gas-phase reaction Ni(CO)3(PH3) → Ni(CO)3 + PH3 by a collision-limit estimate on ωB97M-V//PBE0-D3(BJ) (remark: not checked against measurements) → maximum possible log10 k∞ at 200 °C, k∞ in s⁻¹ 8.3, maximum possible log10 k∞ at 300 °C, k∞ in s⁻¹ 9.9, maximum possible log10 k∞ at 400 °C, k∞ in s⁻¹ 11.0
the gas-phase reaction PMeCl2 → PCl2 + Me by a collision-limit estimate on ωB97M-V//PBE0-D3(BJ) (remark: not checked against measurements) → maximum possible log10 k∞ at 200 °C, k∞ in s⁻¹ -14.6, maximum possible log10 k∞ at 300 °C, k∞ in s⁻¹ -8.9, maximum possible log10 k∞ at 400 °C, k∞ in s⁻¹ -4.9
gas-phase reaction Ir(dmap)3 → Ir(dmap)2 + dmap, dmap: 1-dimethylamino-2-propoxo by a collision-limit estimate on ωB97M(2)//PBE0-D3(BJ) (remark: not checked against measurements; the functionals disagree widely) → maximum possible log10 k∞ at 200 °C, k∞ in s⁻¹ -4.3, maximum possible log10 k∞ at 300 °C, k∞ in s⁻¹ 0.4, maximum possible log10 k∞ at 400 °C, k∞ in s⁻¹ 3.7
gas-phase reaction BMe2(OAc) → BMe2 + OAc by a collision-limit estimate on ωB97M-V//PBE0-D3(BJ) (remark: not checked against measurements) → maximum possible log10 k∞ at 200 °C, k∞ in s⁻¹ -42.1, maximum possible log10 k∞ at 300 °C, k∞ in s⁻¹ -31.2, maximum possible log10 k∞ at 400 °C, k∞ in s⁻¹ -23.5
the gas-phase reaction BI → B + I by a collision-limit estimate on ωB97M(2)//PBE0-D3(BJ) (remark: not checked against measurements) → maximum possible log10 k∞ at 200 °C, k∞ in s⁻¹ -20.9, maximum possible log10 k∞ at 300 °C, k∞ in s⁻¹ -14.6, maximum possible log10 k∞ at 400 °C, k∞ in s⁻¹ -10.2
gas-phase reaction [ZnHMe]2 → 2 ZnHMe by a collision-limit estimate on PBE0-D3(BJ) (remark: not checked against measurements) → maximum possible log10 k∞ at 200 °C, k∞ in s⁻¹ 12.0, maximum possible log10 k∞ at 300 °C, k∞ in s⁻¹ 12.9
gas-phase reaction SbMe2(NEt2) → SbMe2 + NEt2 by a collision-limit estimate on r2SCAN-D4//PBE0-D3(BJ) (remark: not checked against measurements) → maximum possible log10 k∞ at 200 °C, k∞ in s⁻¹ -1.5, maximum possible log10 k∞ at 300 °C, k∞ in s⁻¹ 2.1, maximum possible log10 k∞ at 400 °C, k∞ in s⁻¹ 4.7
the gas-phase reaction InCl2(OH) → InCl(OH) + Cl by a collision-limit estimate on CCSD(T)//PBE0-D3(BJ) (remark: not checked against measurements) → maximum possible log10 k∞ at 200 °C, k∞ in s⁻¹ -22.8, maximum possible log10 k∞ at 300 °C, k∞ in s⁻¹ -15.9, maximum possible log10 k∞ at 400 °C, k∞ in s⁻¹ -11.0
gas-phase reaction SiH3(nBu) → SiH3 + nBu by a collision-limit estimate on r2SCAN-D4//PBE0-D3(BJ) (remark: not checked against measurements) → maximum possible log10 k∞ at 200 °C, k∞ in s⁻¹ -16.4, maximum possible log10 k∞ at 300 °C, k∞ in s⁻¹ -10.2, maximum possible log10 k∞ at 400 °C, k∞ in s⁻¹ -5.8
gas-phase reaction GeCl3(OMe) → GeCl2(OMe) + Cl by a collision-limit estimate on PBE0-D3(BJ) (remark: not checked against measurements) → maximum possible log10 k∞ at 200 °C, k∞ in s⁻¹ -23.5, maximum possible log10 k∞ at 300 °C, k∞ in s⁻¹ -16.3, maximum possible log10 k∞ at 400 °C, k∞ in s⁻¹ -11.3
the gas-phase reaction AsCl2(NH2) → AsCl2 + NH2 by a collision-limit estimate on ωB97M(2)//PBE0-D3(BJ) (remark: not checked against measurements) → maximum possible log10 k∞ at 200 °C, k∞ in s⁻¹ -14.9, maximum possible log10 k∞ at 300 °C, k∞ in s⁻¹ -9.2, maximum possible log10 k∞ at 400 °C, k∞ in s⁻¹ -5.2
the gas-phase reaction PCl2I → PCl2 + I by a collision-limit estimate on CCSD(T)//PBE0-D3(BJ) (remark: not checked against measurements) → maximum possible log10 k∞ at 200 °C, k∞ in s⁻¹ -3.9, maximum possible log10 k∞ at 300 °C, k∞ in s⁻¹ -0.4, maximum possible log10 k∞ at 400 °C, k∞ in s⁻¹ 2.0
gas-phase reaction Ni(CO)3(N2) → Ni(CO)2(N2) + CO by a collision-limit estimate on PBE0-D3(BJ) (remark: not checked against measurements) → maximum possible log10 k∞ at 200 °C, k∞ in s⁻¹ 6.3, maximum possible log10 k∞ at 300 °C, k∞ in s⁻¹ 8.3, maximum possible log10 k∞ at 400 °C, k∞ in s⁻¹ 9.7
gas-phase reaction WH6 → WH5 + H by a collision-limit estimate on ωB97M-V//PBE0-D3(BJ) (remark: not checked against measurements) → maximum possible log10 k∞ at 200 °C, k∞ in s⁻¹ -11.9, maximum possible log10 k∞ at 300 °C, k∞ in s⁻¹ -6.7, maximum possible log10 k∞ at 400 °C, k∞ in s⁻¹ -3.1
gas-phase reaction ZnCl2(C2H4) → ZnCl2 + C2H4 by a collision-limit estimate on ωB97M-V//PBE0-D3(BJ) (remark: not checked against measurements; a ligand is only loosely held; at the collision or kT/h limit) → maximum possible log10 k∞ at 300 °C, k∞ in s⁻¹ 13.1, maximum possible log10 k∞ at 400 °C, k∞ in s⁻¹ 13.1
gas-phase reaction ZrF2Cl2 → ZrFCl2 + F by a collision-limit estimate on ωB97M(2)//PBE0-D3(BJ) (remark: not checked against measurements) → maximum possible log10 k∞ at 200 °C, k∞ in s⁻¹ -52.7, maximum possible log10 k∞ at 300 °C, k∞ in s⁻¹ -40.5, maximum possible log10 k∞ at 400 °C, k∞ in s⁻¹ -32.0
gas-phase reaction GaF(OH)2 → GaF(OH) + OH by a collision-limit estimate on CCSD(T)//PBE0-D3(BJ) (remark: not checked against measurements) → maximum possible log10 k∞ at 200 °C, k∞ in s⁻¹ -28.9, maximum possible log10 k∞ at 300 °C, k∞ in s⁻¹ -20.7, maximum possible log10 k∞ at 400 °C, k∞ in s⁻¹ -14.9
gas-phase reaction TiCl3(NMe2) → TiCl3 + NMe2 by a collision-limit estimate on r2SCAN-D4//PBE0-D3(BJ) (remark: not checked against measurements) → maximum possible log10 k∞ at 200 °C, k∞ in s⁻¹ -14.9, maximum possible log10 k∞ at 300 °C, k∞ in s⁻¹ -9.0, maximum possible log10 k∞ at 400 °C, k∞ in s⁻¹ -4.9
gas-phase reaction ReI4 → ReI3 + I by a collision-limit estimate on ωB97M-V//PBE0-D3(BJ) (remark: not checked against measurements; a ground state's spin is unsure) → maximum possible log10 k∞ at 200 °C, k∞ in s⁻¹ -2.4, maximum possible log10 k∞ at 300 °C, k∞ in s⁻¹ 1.1, maximum possible log10 k∞ at 400 °C, k∞ in s⁻¹ 3.5
the gas-phase reaction NbCl5(py) → NbCl5 + pyridine, py: pyridine by a collision-limit estimate on r2SCAN-D4//PBE0-D3(BJ) (remark: not checked against measurements) → maximum possible log10 k∞ at 200 °C, k∞ in s⁻¹ 7.2, maximum possible log10 k∞ at 300 °C, k∞ in s⁻¹ 9.2, maximum possible log10 k∞ at 400 °C, k∞ in s⁻¹ 10.6
gas-phase reaction TiF4(NCMe) → TiF4 + MeCN, NCMe: acetonitrile by a collision-limit estimate on r2SCAN-D4//PBE0-D3(BJ) (remark: not checked against measurements) → maximum possible log10 k∞ at 200 °C, k∞ in s⁻¹ 11.3, maximum possible log10 k∞ at 300 °C, k∞ in s⁻¹ 12.3, maximum possible log10 k∞ at 400 °C, k∞ in s⁻¹ 13.0
gas-phase reaction [Cd(NEtMe)2]2 → 2 Cd(NEtMe)2 by a collision-limit estimate on r2SCAN-D4//PBE0-D3(BJ) (remark: not checked against measurements) → maximum possible log10 k∞ at 200 °C, k∞ in s⁻¹ 4.8, maximum possible log10 k∞ at 300 °C, k∞ in s⁻¹ 7.5, maximum possible log10 k∞ at 400 °C, k∞ in s⁻¹ 9.4
gas-phase reaction [Be(OiPr)2]2 → 2 Be(OiPr)2 by a collision-limit estimate on r2SCAN-D4//PBE0-D3(BJ) (remark: not checked against measurements) → maximum possible log10 k∞ at 200 °C, k∞ in s⁻¹ -5.0, maximum possible log10 k∞ at 300 °C, k∞ in s⁻¹ -0.3, maximum possible log10 k∞ at 400 °C, k∞ in s⁻¹ 3.0
gas-phase reaction GaF3(CO) → GaF3 + CO by a collision-limit estimate on ωB97M-V//PBE0-D3(BJ) (remark: not checked against measurements) → maximum possible log10 k∞ at 200 °C, k∞ in s⁻¹ 11.6, maximum possible log10 k∞ at 300 °C, k∞ in s⁻¹ 12.5, maximum possible log10 k∞ at 400 °C, k∞ in s⁻¹ 13.1